First-principles data

sodium lithium niobium oxide (Na3LiNb4O12) (C2)
functional: r²SCAN
minimum first-shell distance around O: 1.873 angstrom
maximum first-shell O–neighbour separation r_max: 2.285 angstrom

In2Cd3GeO8 (Cm)
functional: GGA-PBE
minimum first-shell distance around O: 1.796 angstrom
maximum first-shell O–neighbour separation r_max: 2.286 angstrom

calcium metavanadate (C2/m)
functional: GGA-PBEsol
minimum first-shell distance around O: 1.623 angstrom
maximum first-shell O–neighbour separation r_max: 1.991 angstrom

TaNbO5 (P2/m)
functional: GGA-PBE
minimum first-shell distance around O: 1.809 angstrom
maximum first-shell O–neighbour separation r_max: 1.937 angstrom

Li3NaC2O6 (C2/m)
functional: GGA-PBE
minimum first-shell distance around O: 1.292 angstrom
maximum first-shell O–neighbour separation r_max: 1.314 angstrom

thortveitite-type Cd2As2O7 (C2/m)
functional: GGA-PBE
minimum first-shell distance around O: 1.705 angstrom
maximum first-shell O–neighbour separation r_max: 1.764 angstrom

Ti2AgNaRb2O6 (C2)
functional: r²SCAN
minimum first-shell distance around O: 1.758 angstrom
maximum first-shell O–neighbour separation r_max: 1.998 angstrom

tetragonal barium titanate (P4mm), -4.5% strain along [001], no Poisson relaxation
functional: GGA-PBE
remark: doubtful
minimum first-shell distance around O: 1.854 angstrom

tantalum vanadium oxide (TaVO5) (P21/m)
functional: GGA-PBE
minimum first-shell distance around O: 1.604 angstrom
maximum first-shell O–neighbour separation r_max: 2.014 angstrom

niobium tungsten oxide (Nb3WO8) (C2/m)
functional: GGA-PBEsol
minimum first-shell distance around O: 1.964 angstrom
maximum first-shell O–neighbour separation r_max: 2.076 angstrom

Ge4N4OS (Cm)
functional: LDA
minimum first-shell distance around O: 1.758 angstrom
maximum first-shell O–neighbour separation r_max: 1.758 angstrom

brannerite-type ZnV2O6 (C2/m)
functional: r²SCAN
minimum first-shell distance around O: 1.671 angstrom
maximum first-shell O–neighbour separation r_max: 1.844 angstrom